DFT results

Compound; Case; Method; Remark; Result
a free-standing (110) film of 4 cation layers cut from tetragonal (P42/nmc) Hf0.5Zr0.5O2; indexed on a 3.6 × 3.6 × 5.2 Å cell, Hf and Zr in alternate planes, with 2 H2O taken up on each face per 26 Å² cell; r2SCAN+rVV10; not checked against measurements; "change from the bulk in the spacing between cation layers 1 and 2 (counted from the surface, mean of both faces) 0.1 %; change from the bulk in the spacing between cation layers 2 and 3 (counted from the surface, mean of both faces) -0.4 %"
a free-standing (100) film of 6 cation layers cut from polar orthorhombic (Pca21) ZrO2; polar axis c, with 2 H2O taken up on each face per 26 Å² cell; r2SCAN+rVV10; not checked against measurements; "change from the bulk in the spacing between cation layers 1 and 2 (counted from the surface, mean of both faces) 0.8 %; change from the bulk in the spacing between cation layers 2 and 3 (counted from the surface, mean of both faces) 0.1 %; change from the bulk in the spacing between cation layers 3 and 4 (counted from the surface, mean of both faces) 0.1 %"
slab model of the orthorhombic Pca21 HfO2 (010) surface (free-standing, 4 cation layers); polar along c, each face carrying 2 H2O per 26 Å² surface cell; r2SCAN+rVV10; not checked against measurements; "change from the bulk in the spacing between cation layers 1 and 2 (counted from the surface, mean of both faces) -1.3 %; change from the bulk in the spacing between cation layers 2 and 3 (counted from the surface, mean of both faces) -0.1 %"